Computed values

CaSc4In5 (P4/mmm) was studied in r2SCAN meta-GGA, where its width of the photon-energy range with hyperbolic dispersion equals 0.00 eV and its mean ε2 over 800–2500 nm (interband only, no Drude term) equals 35.
Within r2SCAN meta-GGA, TaV5Pt2 (P-4m2) is found to have a width of the photon-energy range with hyperbolic dispersion of 0.00 eV and a mean ε2 over 800–2500 nm (interband only, no Drude term) of 61.
Within r2SCAN meta-GGA, Mg4Au2In (R-3m) is found to have a width of the photon-energy range with hyperbolic dispersion of 0.00 eV and a mean ε2 over 800–2500 nm (interband only, no Drude term) of 44.
Within r2SCAN meta-GGA, CaYB12 (P4/mmm) is found to have a width of the photon-energy range with hyperbolic dispersion of 0.07 eV and a mean ε2 over 800–2500 nm (interband only, no Drude term) of 5.6.
Y2MgCu2 (Immm) was studied in r2SCAN meta-GGA, where its width of the photon-energy range with hyperbolic dispersion equals 0.00 eV and its mean ε2 over 800–2500 nm (interband only, no Drude term) equals 34.
Within r2SCAN meta-GGA, RuRh3Zn2 (P4/mmm) is found to have a width of the photon-energy range with hyperbolic dispersion of 0.00 eV and a mean ε2 over 800–2500 nm (interband only, no Drude term) of 69.
Y2HfRh5Ga2 (P4/mbm) was studied in r2SCAN meta-GGA, where its width of the photon-energy range with hyperbolic dispersion equals 0.00 eV and its mean ε2 over 800–2500 nm (interband only, no Drude term) equals 35.
Within r2SCAN meta-GGA, Li4Ag4Al (I4/mmm) is found to have a width of the photon-energy range with hyperbolic dispersion of 0.00 eV and a mean ε2 over 800–2500 nm (interband only, no Drude term) of 41.
C36 MgNi2 (P6_3/mmc) was studied in r2SCAN meta-GGA, where its width of the photon-energy range with hyperbolic dispersion equals 0.00 eV and its mean ε2 over 800–2500 nm (interband only, no Drude term) equals 51.
Y2Pt3InGa4 (P-4m2) was studied in r2SCAN meta-GGA, where its width of the photon-energy range with hyperbolic dispersion equals 0.00 eV and its mean ε2 over 800–2500 nm (interband only, no Drude term) equals 32.
Ba2Pd2Al (R-3m) was studied in r2SCAN+rVV10, where its width of the photon-energy range with hyperbolic dispersion equals 0.00 eV and its mean ε2 over 800–2500 nm (interband only, no Drude term) equals 24.
Within r2SCAN meta-GGA, V6SiC3 (P2_1/m) is found to have a width of the photon-energy range with hyperbolic dispersion of 0.00 eV and a mean ε2 over 800–2500 nm (interband only, no Drude term) of 43.
Within r2SCAN meta-GGA, Y2Rh5InGe2 (P4/mbm) is found to have a width of the photon-energy range with hyperbolic dispersion of 0.00 eV and a mean ε2 over 800–2500 nm (interband only, no Drude term) of 34.
Within r2SCAN meta-GGA, ScZrSe3 (C2/m) is found to have a width of the photon-energy range with hyperbolic dispersion of 0.46 eV and a mean ε2 over 800–2500 nm (interband only, no Drude term) of 3.3.
Within r2SCAN meta-GGA, HfCu4Zn5 (P4/mmm) is found to have a width of the photon-energy range with hyperbolic dispersion of 0.00 eV and a mean ε2 over 800–2500 nm (interband only, no Drude term) of 45.
Ba5Pd2Zn5 (C2/m) was studied in r2SCAN meta-GGA, where its width of the photon-energy range with hyperbolic dispersion equals 0.00 eV and its mean ε2 over 800–2500 nm (interband only, no Drude term) equals 33.